First-principles data

NiCuAl in I4mm / SCAN / DOS within ~0.4 eV of EF 0.449 states/eV per atom
CoIr in P-6m2, 1 + 1 superlattice / PBEsol (remark: not the ground state) / DOS within ~0.4 eV of EF 1.313 states/eV per atom / near-EF spin polarization 5.57 % / largest local magnetic moment (spin contribution) 1.497 μB / ωp (basal plane) 6.309 eV / orientationally averaged ρλ figure of merit 5.123 10⁻¹⁶ Ω m² / ρ0λ within the basal plane 6.199 10⁻¹⁶ Ω m²